Calculated properties

Compound & Space group & System & Method & Remark & ΔE_sub [eV] \\
\hline
Cd2ZnWO6 & P21/c & Sb substituting for Zn, 1 in 4 & DFT-HSE06 & - & 3.39 \\
W3CrB4 & No. 1 & boron-site carbon (CB) (site 4 of 4), 1 in 16 & PET-MAD-S 1.6 (machine-learned potential) & - & 2.32 \\
V6GeSb & No. 200 & antimony-site silicon (Si(Sb)), 1 in 4 & DFT (LDA) & doubtful: it includes the strain energy of another functional's geometry & -1.10 \\
Ti5Ru4Ga & P4/mmm & Sn substituting for Ga, 1 in 4 & r2SCAN-L & doubtful: it includes the strain energy of another functional's geometry & 1.22 \\